Relaxed structures from a DFT study of Ta on Si's site at the 30° Shockley partial in Si (Fd-3m)

They can include metastable forms and reference structures, such as a clean host or a free molecule. Learned potentials proposed many of the starting structures, and made any amorphous part.

The defect in the dipole's cell (Si575Ta, net moment 1 μB), relaxed in r2SCAN:
576
Lattice="20.5541 -18.8822 0.9265 19.5229 18.8822 -0.7957 0 0 15.3992" pbc="T T T"
Si 11.993 9.027 -0.316
Si 27.572 9.815 -0.265
Si 25.387 6.668 -0.164
Si 25.364 9.017 -0.18
Si 14.227 9.825 -0.214
Si 14.244 12.199 -0.21
Si 16.554 3.532 -0.08
Si 23.231 3.527 -0.054
Si 16.501 5.888 -0.15
Si 23.176 5.88 -0.117
Si 18.727 6.668 -0.119
Si 18.706 9.025 -0.142
Si 20.93 9.806 -0.134
Si 20.937 12.163 -0.113
Si 23.157 12.948 -0.135
Si 16.489 12.964 -0.133
Si 16.538 15.326 -0.075
Si 23.191 15.304 -0.074
Si 21.023 2.74 -0.035
Si 18.784 16.11 -0.037
Si 12.381 -0.412 0.143
Si 18.923 -0.397 0.087
Si 14.554 0.388 0.073
Si 21.131 0.386 0.071
Si 19.053 -2.75 0.186
Si 12.423 -2.78 0.267
Si 25.754 -2.756 0.276
Si 28.09 -6.673 0.417
Si 10.289 -6.037 0.435
Si 10.284 -3.728 0.435
Si 30.328 -5.863 0.524
Si 30.339 -3.483 0.478
Si 8.05 -6.733 0.552
Si 5.875 -2.775 0.667
Si 32.594 -2.702 0.806
Si 5.951 -0.394 0.84
Si 3.787 0.407 0.924
Si 39.498 -0.401 1.024
Si 37.288 0.4 1.046
Si 32.778 -0.343 1.188
Si 4.064 2.761 1.154
Si 6.332 3.526 1.24
Si 6.378 5.89 1.319
Si 33.11 3.617 1.422
Si 33.133 5.953 1.479
Si 8.627 6.642 1.521
Si 28.687 6.75 1.646
Si 10.879 9.828 1.587
Si 9.184 -0.625 1.716
Si 10.953 2.692 1.682
Si 30.903 2.89 1.688
Si 13.139 5.877 1.683
Si 15.355 9.034 1.725
Si 28.683 9.079 1.651
Si 13.178 3.514 1.766
Si 26.544 3.545 1.815
Si 19.844 5.882 1.816
Si 26.502 5.9 1.756
Si 15.368 6.671 1.757
Si 22.062 6.663 1.808
Si 22.038 9.017 1.789
Si 17.588 9.812 1.777
Si 24.254 9.799 1.753
Si 24.252 12.148 1.773
Si 17.602 12.173 1.794
Si 19.833 12.954 1.818
Si 17.683 2.745 1.87
Si 24.347 2.745 1.877
Si 19.9 3.527 1.879
Si 19.88 15.312 1.88
Si 22.107 16.105 1.872
Si 15.602 -0.399 2.046
Si 22.257 -0.403 2.003
Si 28.81 -0.385 1.976
Si 11.246 0.366 2.039
Si 17.808 0.392 2.011
Si 24.453 0.391 1.981
Si 17.955 -16.12 2.079
Si 20.183 -15.325 2.066
Si 20.237 -12.967 2.144
Si 20.178 -3.537 2.122
Si 15.729 -2.752 2.132
Si 22.395 -2.755 2.132
Si 15.822 -12.155 2.199
Si 22.468 -12.183 2.165
Si 15.823 -9.806 2.228
Si 22.486 -9.823 2.198
Si 18.039 -9.025 2.192
Si 24.719 -9.045 2.248
Si 18.016 -6.673 2.182
Si 24.709 -6.683 2.23
Si 13.573 -5.902 2.244
Si 20.233 -5.891 2.175
Si 13.529 -3.549 2.195
Si 26.902 -3.534 2.238
Si 26.94 -5.898 2.311
Si 9.168 -2.885 2.327
Si 29.126 -2.713 2.316
Si 30.871 0.618 2.253
Si 29.202 -9.859 2.408
Si 11.388 -9.057 2.353
Si 11.376 -6.721 2.373
Si 31.454 -6.676 2.474
Si 6.942 -5.96 2.498
Si 6.959 -3.62 2.542
Si 33.698 -5.903 2.646
Si 33.742 -3.538 2.706
Si 7.251 0.362 2.693
Si 36.008 -2.771 2.795
Si 2.706 -0.407 2.833
Si 0.513 0.399 2.866
Si 36.273 -0.413 2.991
Si 34.107 0.393 3.037
Si 7.477 2.702 3.149
Si 34.197 2.767 3.289
Si 32.029 6.723 3.424
Si 9.748 3.428 3.538
Si 9.754 5.819 3.48
Si 11.996 9.021 3.537
Si 29.792 3.724 3.58
Si 29.789 6.033 3.563
Si 11.991 6.642 3.583
Si 14.234 9.808 3.642
Si 27.576 9.826 3.6
Si 14.323 2.736 3.735
Si 27.656 2.767 3.737
Si 16.496 5.888 3.702
Si 23.181 5.885 3.736
Si 18.724 6.667 3.733
Si 25.39 6.679 3.685
Si 18.705 9.026 3.709
Si 25.366 9.029 3.672
Si 20.93 9.808 3.716
Si 14.257 12.174 3.653
Si 20.94 12.166 3.736
Si 23.164 12.95 3.714
Si 16.497 12.952 3.726
Si 21.027 2.743 3.816
Si 16.548 3.529 3.775
Si 23.233 3.531 3.797
Si 16.552 15.311 3.791
Si 23.208 15.308 3.772
Si 18.79 16.104 3.822
Si 18.952 -0.395 3.934
Si 25.521 -0.402 3.941
Si 21.152 0.39 3.921
Si 27.692 0.398 3.877
Si 21.275 -16.118 3.98
Si 16.882 -15.313 4.029
Si 23.517 -15.325 4.012
Si 19.058 -2.749 4.036
Si 12.23 -0.427 4.05
Si 14.445 0.386 3.955
Si 16.918 -12.957 4.103
Si 23.576 -12.966 4.091
Si 19.138 -12.172 4.079
Si 19.146 -9.816 4.113
Si 21.37 -9.035 4.12
Si 21.351 -6.678 4.108
Si 16.905 -5.891 4.108
Si 23.577 -5.901 4.139
Si 16.85 -3.539 4.058
Si 23.526 -3.544 4.078
Si 12.417 -2.773 4.126
Si 25.745 -2.75 4.123
Si 25.818 -12.192 4.161
Si 12.51 -9.829 4.246
Si 25.845 -9.824 4.186
Si 14.715 -9.026 4.164
Si 14.694 -6.677 4.157
Si 28.085 -9.046 4.304
Si 28.094 -6.666 4.26
Si 10.244 -5.91 4.295
Si 10.225 -3.55 4.3
Si 30.344 -3.456 4.297
Si 8.042 -6.714 4.414
Si 30.331 -5.846 4.355
Si 5.914 -2.797 4.51
Si 32.633 -2.741 4.629
Si 6.12 -0.433 4.63
Si 3.909 0.388 4.731
Si 30.934 0.612 4.719
Si 32.997 -0.406 4.94
Si 39.511 -0.409 4.918
Si 37.331 0.399 4.957
Si 4.08 2.752 4.995
Si 6.344 3.515 5.074
Si 33.14 3.615 5.243
Si 6.385 5.884 5.16
Si 33.145 5.952 5.319
Si 30.943 2.861 5.399
Si 8.631 6.641 5.365
Si 10.876 9.837 5.432
Si 10.924 2.679 5.548
Si 13.129 5.866 5.539
Si 28.697 6.73 5.521
Si 28.689 9.065 5.514
Si 13.161 3.499 5.622
Si 26.501 5.904 5.606
Si 15.362 6.663 5.613
Si 15.354 9.028 5.585
Si 22.037 9.018 5.641
Si 17.588 9.807 5.631
Si 24.252 9.798 5.608
Si 24.247 12.146 5.631
Si 28.995 -0.356 5.722
Si 17.69 2.748 5.72
Si 24.349 2.744 5.73
Si 19.908 3.529 5.732
Si 26.543 3.552 5.655
Si 19.847 5.884 5.667
Si 22.065 6.665 5.66
Si 17.607 12.167 5.652
Si 19.837 12.952 5.671
Si 19.888 15.31 5.734
Si 22.117 16.106 5.718
Si 17.832 0.395 5.841
Si 17.964 -16.116 5.932
Si 20.188 -15.318 5.92
Si 15.636 -0.4 5.857
Si 22.25 -0.403 5.873
Si 24.445 0.39 5.859
Si 20.24 -12.96 5.996
Si 15.831 -12.152 6.043
Si 22.469 -12.174 6.017
Si 22.489 -9.815 6.048
Si 18.041 -9.024 6.043
Si 18.016 -6.672 6.036
Si 20.233 -5.891 6.027
Si 13.536 -3.554 6.044
Si 20.178 -3.536 5.974
Si 15.734 -2.753 5.976
Si 22.394 -2.755 5.984
Si 11.09 0.347 5.99
Si 15.826 -9.804 6.078
Si 24.723 -9.036 6.099
Si 24.718 -6.672 6.078
Si 13.578 -5.906 6.087
Si 26.923 -3.514 6.077
Si 29.158 -2.69 6.15
Si 11.389 -9.063 6.176
Si 11.38 -6.727 6.174
Si 26.953 -5.882 6.155
Si 29.203 -9.859 6.254
Si 31.448 -6.662 6.318
Si 9.141 -2.873 6.306
Si 6.934 -5.959 6.363
Si 6.94 -3.622 6.427
Si 33.699 -5.915 6.497
Si 33.748 -3.555 6.557
Si 36.006 -2.773 6.649
Si 2.768 -0.406 6.648
Si 7.084 0.391 6.646
Si 0.573 0.397 6.705
Si 36.225 -0.41 6.864
Si 34.049 0.423 6.889
Si 9.137 -0.62 6.959
Si 7.446 2.721 7.019
Si 34.188 2.778 7.135
Si 9.746 5.827 7.334
Si 32.037 6.72 7.266
Si 9.732 3.439 7.394
Si 29.853 3.559 7.401
Si 29.838 5.914 7.397
Si 11.985 6.648 7.432
Si 11.992 9.028 7.385
Si 25.391 6.668 7.54
Si 25.365 9.018 7.524
Si 14.23 9.817 7.498
Si 27.573 9.813 7.451
Si 14.25 12.187 7.517
Si 14.334 2.735 7.581
Si 27.669 2.774 7.569
Si 16.553 3.533 7.623
Si 16.5 5.89 7.554
Si 23.18 5.882 7.589
Si 18.726 6.669 7.583
Si 18.705 9.026 7.563
Si 20.929 9.808 7.569
Si 20.935 12.165 7.592
Si 23.155 12.949 7.568
Si 16.495 12.956 7.577
Si 16.549 15.315 7.648
Si 23.189 15.305 7.63
Si 27.851 0.434 7.659
Si 21.034 2.741 7.672
Si 23.246 3.529 7.654
Si 18.792 16.107 7.673
Si 21.287 -16.117 7.828
Si 12.379 -0.412 7.844
Si 18.928 -0.396 7.797
Si 25.646 -0.396 7.753
Si 14.551 0.388 7.775
Si 21.138 0.387 7.785
Si 16.881 -15.314 7.879
Si 23.528 -15.326 7.855
Si 23.582 -12.966 7.936
Si 19.139 -12.171 7.93
Si 16.846 -3.535 7.91
Si 23.539 -3.536 7.924
Si 19.055 -2.749 7.889
Si 16.919 -12.957 7.952
Si 25.824 -12.196 8.005
Si 19.15 -9.815 7.963
Si 25.848 -9.827 8.033
Si 14.712 -9.03 8.013
Si 21.374 -9.031 7.97
Si 14.686 -6.68 8.01
Si 21.359 -6.674 7.957
Si 16.897 -5.889 7.96
Si 23.586 -5.894 7.987
Si 12.422 -2.779 7.968
Si 25.766 -2.747 7.966
Si 12.498 -9.816 8.094
Si 28.095 -6.664 8.107
Si 10.288 -6.034 8.137
Si 10.282 -3.726 8.136
Si 30.338 -3.444 8.149
Si 28.087 -9.045 8.152
Si 30.33 -5.839 8.208
Si 8.05 -6.733 8.263
Si 5.873 -2.773 8.37
Si 32.631 -2.764 8.478
Si 5.945 -0.392 8.545
Si 3.779 0.408 8.633
Si 33.024 -0.442 8.791
Si 39.537 -0.406 8.755
Si 37.343 0.397 8.803
Si 4.061 2.762 8.857
Si 6.33 3.527 8.941
Si 6.376 5.892 9.019
Si 33.149 3.595 9.112
Si 33.146 5.938 9.162
Si 8.626 6.645 9.22
Si 30.962 2.81 9.323
Si 28.721 6.691 9.337
Si 10.875 9.84 9.283
Si 9.182 -0.624 9.415
Si 10.95 2.693 9.382
Si 13.136 5.879 9.384
Si 15.354 9.034 9.436
Si 28.7 9.039 9.351
Si 31.059 0.482 9.525
Si 13.175 3.516 9.466
Si 26.586 3.541 9.511
Si 19.845 5.881 9.517
Si 26.519 5.893 9.457
Si 15.366 6.671 9.462
Si 22.063 6.664 9.51
Si 22.038 9.017 9.491
Si 17.587 9.813 9.483
Si 24.254 9.798 9.456
Si 24.253 12.147 9.475
Si 17.6 12.173 9.507
Si 19.831 12.955 9.524
Si 28.907 -0.402 9.624
Si 17.684 2.744 9.571
Si 24.381 2.744 9.584
Si 19.903 3.527 9.58
Si 19.879 15.312 9.592
Si 22.106 16.106 9.578
Si 15.6 -0.4 9.747
Si 22.302 -0.399 9.705
Si 11.243 0.366 9.739
Si 17.806 0.392 9.713
Si 24.52 0.393 9.674
Si 17.964 -16.117 9.783
Si 20.19 -15.321 9.768
Si 20.241 -12.963 9.845
Si 20.188 -3.533 9.822
Si 15.728 -2.754 9.832
Si 22.409 -2.753 9.832
Si 15.831 -12.158 9.894
Si 22.471 -12.18 9.864
Si 15.826 -9.809 9.926
Si 22.489 -9.82 9.897
Si 18.042 -9.025 9.891
Si 24.722 -9.042 9.947
Si 18.02 -6.671 9.881
Si 24.715 -6.679 9.927
Si 13.572 -5.905 9.943
Si 20.239 -5.889 9.875
Si 13.529 -3.552 9.894
Si 26.916 -3.533 9.925
Si 11.392 -9.064 10.048
Si 26.948 -5.897 10.007
Si 9.167 -2.883 10.027
Si 29.146 -2.726 10.027
Si 29.201 -9.854 10.107
Si 11.376 -6.726 10.071
Si 31.446 -6.659 10.172
Si 6.941 -5.957 10.202
Si 6.959 -3.618 10.245
Si 33.688 -5.885 10.361
Si 33.716 -3.515 10.444
Si 7.25 0.365 10.394
Si 35.992 -2.765 10.501
Si 2.707 -0.407 10.552
Si 0.514 0.397 10.599
Si 36.237 -0.407 10.717
Si 34.052 0.38 10.799
Si 7.476 2.704 10.849
Si 34.201 2.757 10.997
Si 32.057 6.711 11.116
Si 9.747 3.431 11.238
Si 9.753 5.822 11.18
Si 11.991 9.028 11.235
Si 29.868 3.638 11.297
Si 29.834 5.977 11.267
Si 11.988 6.648 11.281
Si 14.227 9.821 11.348
Si 27.584 9.809 11.29
Si 14.32 2.736 11.432
Si 16.495 5.885 11.403
Si 23.186 5.881 11.433
Si 18.722 6.667 11.432
Si 25.398 6.67 11.385
Si 18.705 9.025 11.41
Si 25.371 9.021 11.37
Si 20.929 9.808 11.417
Si 14.242 12.193 11.366
Si 20.941 12.166 11.438
Si 23.165 12.95 11.414
Si 16.485 12.964 11.431
Si 21.035 2.741 11.513
Si 27.673 2.762 11.463
Si 16.546 3.527 11.473
Si 23.244 3.527 11.494
Si 16.53 15.325 11.501
Si 23.211 15.308 11.474
Si 18.774 16.107 11.527
Si 18.961 -0.397 11.628
Si 21.167 0.388 11.613
Si 27.754 0.376 11.596
Si 21.272 -16.118 11.687
Si 16.881 -15.312 11.732
Si 23.514 -15.325 11.716
Si 19.061 -2.75 11.734
Si 12.227 -0.429 11.748
Si 25.572 -0.434 11.652
Si 14.441 0.386 11.653
Si 16.92 -12.956 11.804
Si 23.574 -12.966 11.793
Si 19.139 -12.17 11.779
Si 19.149 -9.813 11.812
Si 21.374 -9.032 11.819
Si 21.357 -6.675 11.808
Si 16.905 -5.892 11.807
Si 23.586 -5.9 11.839
Si 16.852 -3.54 11.756
Si 23.539 -3.542 11.78
Si 12.416 -2.775 11.824
Si 25.777 -2.779 11.834
Ta 30.199 1.036 11.821
Si 25.816 -12.192 11.861
Si 12.51 -9.836 11.941
Si 25.843 -9.826 11.886
Si 14.717 -9.031 11.862
Si 14.694 -6.681 11.855
Si 28.081 -9.047 12.005
Si 28.088 -6.669 11.962
Si 10.245 -5.914 11.992
Si 10.225 -3.553 11.999
Si 30.334 -3.468 12.016
Si 8.047 -6.726 12.108
Si 30.32 -5.849 12.061
Si 5.915 -2.794 12.211
Si 32.556 -2.608 12.314
Si 6.126 -0.431 12.332
Si 3.917 0.389 12.437
Si 32.493 -0.184 12.489
Si 39.466 -0.406 12.639
Si 37.267 0.398 12.692
Si 4.081 2.753 12.696
Si 6.345 3.517 12.775
Si 6.385 5.885 12.86
Si 33.162 3.654 12.953
Si 33.158 5.979 13.028
Si 8.631 6.643 13.066
Si 10.875 9.839 13.133
Si 10.924 2.679 13.246
Si 13.128 5.868 13.236
Si 28.707 6.7 13.215
Si 28.695 9.044 13.199
Si 31.013 2.871 13.294
Si 13.161 3.5 13.32
Si 26.506 5.891 13.306
Si 15.361 6.663 13.31
Si 15.353 9.028 13.28
Si 22.038 9.015 13.337
Si 17.586 9.809 13.329
Si 24.254 9.795 13.303
Si 24.249 12.144 13.327
Si 17.604 12.17 13.348
Si 17.689 2.745 13.415
Si 24.352 2.741 13.428
Si 19.905 3.527 13.424
Si 26.551 3.537 13.379
Si 19.847 5.881 13.363
Si 22.064 6.662 13.355
Si 19.835 12.953 13.369
Si 19.885 15.311 13.43
Si 22.115 16.106 13.416
Si 17.832 0.392 13.532
Si 17.947 -16.118 13.641
Si 20.176 -15.32 13.625
Si 15.635 -0.401 13.551
Si 22.263 -0.405 13.561
Si 29.135 -0.372 13.628
Si 24.465 0.389 13.559
Si 20.233 -12.963 13.698
Si 22.464 -12.176 13.718
Si 15.841 -12.138 13.746
Si 22.487 -9.817 13.749
Si 18.046 -9.018 13.743
Si 18.02 -6.667 13.735
Si 20.237 -5.889 13.726
Si 13.535 -3.556 13.742
Si 20.181 -3.535 13.672
Si 15.733 -2.755 13.673
Si 22.4 -2.757 13.683
Si 11.092 0.347 13.689
Si 15.831 -9.794 13.779
Si 24.721 -9.038 13.799
Si 24.718 -6.674 13.782
Si 13.578 -5.909 13.785
Si 26.937 -3.52 13.801
Si 11.391 -9.07 13.873
Si 11.38 -6.732 13.871
Si 26.954 -5.888 13.863
Si 29.18 -2.716 13.9
Si 29.202 -9.857 13.955
Si 31.44 -6.662 14.02
Si 9.143 -2.874 14.004
Si 6.936 -5.961 14.054
Si 6.943 -3.623 14.122
Si 33.67 -5.855 14.191
Si 33.687 -3.469 14.241
Si 35.958 -2.743 14.346
Si 2.765 -0.406 14.345
Si 7.092 0.392 14.345
Si 0.569 0.397 14.399
Si 36.015 -0.369 14.549
Si 33.75 0.438 14.541
Si 9.143 -0.622 14.659
Si 7.449 2.722 14.719
Si 34.145 2.769 14.858
Si 9.747 5.827 15.033
Si 32.031 6.729 14.977
Si 9.734 3.439 15.094
Si 29.818 5.959 15.133
Si 11.986 6.647 15.132
Si 29.819 3.623 15.159
Si 14.334 2.735 15.278
Si 27.657 2.753 15.297
Si 27.785 0.397 15.385
Si 21.284 -16.118 15.527
Si 25.593 -0.407 15.486
Si 16.851 -15.324 15.586
Si 23.525 -15.327 15.555
Si 23.579 -12.968 15.636
Si 19.128 -12.177 15.632
Si 16.844 -3.535 15.608
Si 23.53 -3.543 15.628
Si 16.906 -12.964 15.657
Si 25.822 -12.199 15.705
Si 19.145 -9.819 15.663
Si 25.845 -9.83 15.734
Si 14.711 -9.026 15.715
Si 21.369 -9.036 15.671
Si 14.685 -6.678 15.71
Si 21.354 -6.679 15.658
Si 16.897 -5.889 15.659
Si 23.58 -5.9 15.689
Si 12.496 -9.81 15.798
Si 28.083 -9.051 15.855
